Computed values

Compound  Case  Method  Remark  Result
gaseous AlH(NHMe)⁻  singlet, anion of: hydrido(methylamido)aluminium  ωB97X-D3(BJ)  -  ZPE correction 1.591 eV; harmonic wavenumber of the lowest-frequency vibration 166 1/cm; max. harmonic vib. freq. 3593 1/cm
gaseous In(OMe)3⁻  doublet, anion of: trimethoxoindium  ωB97X-D3(BJ)  -  ZPE correction 3.302 eV
gaseous Sb(OEt)3⁺  doublet, rearranged, cation of: triethoxoantimony  ωB97X-D3(BJ)  -  ZPE correction 5.711 eV
gaseous AuCl(NH3)⁺  doublet, cation of: amminechlorogold  ωB97X-D3(BJ)  -  ZPE correction 1.079 eV; harmonic wavenumber of the lowest-frequency vibration 72 1/cm; max. harmonic vib. freq. 3586 1/cm
gaseous SnF2Br⁺  singlet, cation of: bromodifluorotin  ωB97X-D3(BJ)  -  ZPE correction 0.135 eV
gaseous Fe(PF3)3⁻  quartet, anion of: tris(trifluorophosphine)iron  ωB97X-D3(BJ)  a ground state's spin is unsure  ZPE correction 0.844 eV
gaseous ZrCl3(NHMe)⁻  doublet, anion of: trichloro(methylamido)zirconium  ωB97X-D3(BJ)  -  ZPE correction 1.523 eV
gaseous AlMe2(NiPr2)⁺  doublet, cation of: (diisopropylamido)dimethylaluminium  ωB97X-D3(BJ)  -  ZPE correction 7.274 eV
gaseous Ga(OMe)3⁺  doublet, rearranged, cation of: trimethoxogallium  ωB97X-D3(BJ)  -  ZPE correction 3.380 eV
gaseous TiH(NHMe)3⁻  doublet, anion of: hydridotris(methylamido)titanium  ωB97X-D3(BJ)  -  ZPE correction 4.437 eV
gaseous ZrCl3(OMe)  name: trichloro(methoxo)zirconium  ωB97X-D3(BJ)  -  ZPE correction 1.244 eV
gaseous Rh(CO)(PMe3)⁻  singlet, anion of: carbonyl(trimethylphosphine)rhodium  ωB97X-D3(BJ)  -  ZPE correction 3.307 eV
gaseous InHCl2⁺  doublet, cation of: dichlorohydridoindium  ωB97X-D3(BJ)  -  ZPE correction 0.227 eV
gaseous Fe(CO)⁻  quartet, anion of: carbonyliron  ωB97X-D3(BJ)  -  ZPE correction 0.180 eV
gaseous SnCl3(NMe2)⁻  doublet, anion of: trichloro(dimethylamido)tin  ωB97X-D3(BJ)  -  ZPE correction 2.300 eV
gaseous tBuOH⁺  doublet, cation of: tert-butanol  ωB97X-D3(BJ)  -  ZPE correction 3.642 eV
gaseous SiClI⁺  doublet, cation of: chloroiodosilylene  ωB97X-D3(BJ)  -  ZPE correction 0.074 eV
gaseous Rh(O)H⁺  quartet, cation of: hydridooxorhodium  ωB97X-D3(BJ)  -  ZPE correction 0.238 eV
gaseous CuH(acac)⁺  singlet, rearranged, cation of: (acetylacetonato)hydridocopper  ωB97X-D3(BJ)  -  ZPE correction 3.403 eV
gaseous RuBr2(CO)⁺  quartet, cation of: dibromo(carbonyl)ruthenium  ωB97X-D3(BJ)  a ground state's spin is unsure  ZPE correction 0.273 eV; harmonic wavenumber of the lowest-frequency vibration 47 1/cm; max. harmonic vib. freq. 2301 1/cm
gaseous Ti(NH2)(NMe2)2  name: amidobis(dimethylamido)titanium  ωB97X-D3(BJ)  -  ZPE correction 5.122 eV
gaseous Ir(acac)(C2H4)⁺  doublet, cation of: (acetylacetonato)(ethylene)iridium  ωB97X-D3(BJ)  -  ZPE correction 4.604 eV
gaseous AuCl⁺  doublet, cation of: gold monochloride  ωB97X-D3(BJ)  -  ZPE correction 0.018 eV; harmonic wavenumber (ω_e) 297 1/cm
gaseous InMe2(SiCl3)⁻  doublet, anion of: dimethyl(trichlorosilyl)indium  ωB97X-D3(BJ)  -  ZPE correction 2.050 eV
gaseous In(PH3)  name: (phosphine)indium  ωB97X-D3(BJ)  -  ZPE correction 0.690 eV; harmonic wavenumber of the lowest-frequency vibration 133 1/cm; max. harmonic vib. freq. 2483 1/cm
gaseous CrO  name: chromium monoxide  ωB97X-D3(BJ)  -  ZPE correction 0.056 eV; harmonic wavenumber (ω_e) 905 1/cm
gaseous Zr(CF3)Cl3  name: trichloro(trifluoromethyl)zirconium  ωB97X-D3(BJ)  -  ZPE correction 0.452 eV; harmonic wavenumber of the lowest-frequency vibration 38 1/cm; max. harmonic vib. freq. 1201 1/cm
gaseous ZnFBr⁺  doublet, cation of: bromofluorozinc  ωB97X-D3(BJ)  -  ZPE correction 0.071 eV
gaseous P(NMe2)⁻  doublet, anion of: (dimethylamido)phosphorus  ωB97X-D3(BJ)  -  ZPE correction 2.217 eV
gaseous RhClBr2⁻  quartet, anion of: dibromochlororhodium  ωB97X-D3(BJ)  a ground state's spin is unsure  ZPE correction 0.059 eV
gaseous SeCl2⁺  doublet, cation of: selenium dichloride  ωB97X-D3(BJ)  -  ZPE correction 0.074 eV
gaseous NMe2  name: dimethylaminyl radical  ωB97X-D3(BJ)  -  ZPE correction 2.118 eV